We ran HSE06 on a Ru atom occupying a Pb lattice site in galena (PbS) (sublattice concentration 1/16) and found that its calculated gap between filled and empty levels is 0.529 eV.